At the DFT (PBEsol) level, PbSi3CGe3 (Pmm2) (+1% biaxial strain in the (100) plane) shows a longest distance from C to its first shell of neighbours of 2.035 Å and a strain normal to the (100) plane of -0.677 %.
At the DFT-LDA level, PbCdS2 (R-3m) (on the lattice of PbCdSe2) shows a hole mass (harmonic mean over directions) of 0.545 m_e.
At the DFT (PBE) level, NiZrGe2Si2 (No. 22) shows an energy of formation of -0.11 eV/atom.
At the DFT (PBE) level, Pb2GeSi (No. 12) shows a volume of 31.8 Å³/atom.
According to PBE+D3(BJ), BiSbTe3 (No. 160) (R3m-ordered, unlike-pair fraction 33%) has a density of 7.287 g/cm³ and a mean distance to the nearest neighbour of 3.063 Å.
At the DFT (PBEsol) level, Al2YLaO6 (No. 121) (uniaxial strain ε = -1% along [001]) shows an energy relative to the unstrained cell of 1.062 meV/atom and a uniaxial stress, positive in tension of -3.135 GPa.
According to vdW-DF2, Ru5W4Ti (No. 123) has a volume of 15.9 Å³/atom.
At the PET-OMAD-S (machine-learned potential) level, wurtzite silicon carbide (uniaxial strain ε = -1.5% along [0001]) shows a lowest optical phonon at the zone centre (negative if imaginary) of 252.1 cm⁻¹.